Calculated properties

α-cristobalite SiO2(101) with 4.9 F per nm², etch step (*O)3SiF + Cl(g) → (*O)2SiClF + *O• (Cl• breaking the Si-O back bond, from the Si side), 1.63 nm² cell; HSE06-D3(BJ)//r²SCAN+rVV10 with a CCSD(T) cluster correction (remark: not checked against measurements; without the halogen atom's spin-orbit coupling); pre-reaction adsorption energy (negative = favorable) -0.06 eV; reaction energy ΔE_r (product relative to isolated reactants) 1.36 eV